With r²SCAN, we obtain for substitutional W_Si near the interface of SiO<sub>2</sub> on a Si<sub>3</sub>N<sub>4</sub> substrate (at a depth of 1.2 Å in amorphous SiO<sub>2</sub> from interface 2, with 1 N and 3 O nearest neighbors) (remark: one site in one model; includes a wider rearrangement of the stack; the same calculation in HSE06 missed its lab check) a defect effective U parameter centered on charge state 0 of 1.52 eV.